Computed values

According to HSE06 (relaxed in HSE06) + transition-state theory with r2SCAN prefactors, interstitial H in amorphous In-Ga oxide (In:Ga = 1:5) (180-atom sample no. 5) (remark: a learned potential made the glass; the activation energy is too high, to judge by measurements) has a log10 of the defect's diffusivity in cm²/s (at 100 °C, Fermi level at the conduction band minimum, with trapping at charge -1) of -17.4, a log10 of the defect's diffusivity in cm²/s (at 200 °C, Fermi level at the conduction band minimum, with trapping at charge -1) of -14.0, a log10 of the defect's diffusivity in cm²/s (at 300 °C, Fermi level at the conduction band minimum, with trapping at charge -1) of -11.8 and a log10 of the defect's diffusivity in cm²/s (at 400 °C, Fermi level at the conduction band minimum, with trapping at charge -1) of -10.4.